First-principles data

Crystal; Space group; System; Functional; Remark; Result
Ca2MgPAs; Cmc21; (100) surface, 8.4 Å film; HSE06; -; "mean distance to the closest neighbouring atom 2.647 Å; slab thickness d between the centres of the outermost atoms 6.626 Å; shortest interatomic distance 2.488 Å"
Y5PdAl4(110) slab; P4/mmm, no. 123; 5.0 Å thin film; r²SCAN; -; "mean distance to the closest neighbouring atom 2.986 Å; slab thickness d between the centres of the outermost atoms 3.524 Å; shortest interatomic distance 2.771 Å"
YScAgCu(110) slab; P4mm, no. 99; 9.5 Å thin film; r²SCAN; -; "mean distance to the closest neighbouring atom 2.744 Å; slab thickness d between the centres of the outermost atoms 7.488 Å; shortest interatomic distance 2.609 Å"
SrFe2NAs; Cmcm; (100) surface, 7.7 Å film; PBEsol; -; "mean distance to the closest neighbouring atom 2.033 Å; slab thickness d between the centres of the outermost atoms 6.046 Å; shortest interatomic distance 1.695 Å"
ZrPdGe; P21/m; (010) surface, 7.9 Å film; r²SCAN; -; "mean distance to the closest neighbouring atom 2.596 Å; slab thickness d between the centres of the outermost atoms 6.330 Å; shortest interatomic distance 2.472 Å"
U2N3; P-3m1; (10-11) surface, 8.3 Å film; PBEsol; -; "mean distance to the closest neighbouring atom 2.168 Å; slab thickness d between the centres of the outermost atoms 7.429 Å; shortest interatomic distance 2.070 Å"
Fe5Ni; -; (010) slab, roughly 15 Å in thickness, a {110} face of the cubic parent, outermost iron substituted with manganese; PBEsol; doubtful; "mean distance to the closest neighbouring atom 2.393 Å; thickness between the outermost atoms 13.43 Å; shortest interatomic distance between a substituted site and the remainder of the film 2.394 Å"
Au5Al; -; (10-10) slab, t_film ≈ 13 Å, surface ∥ parent {11-20}_hex, Hg replacing the outermost Au; PBEsol; -; "mean distance to the closest neighbouring atom 2.731 Å; thickness between the outermost atoms 12.26 Å; shortest interatomic distance between a substituted site and the remainder of the film 2.819 Å"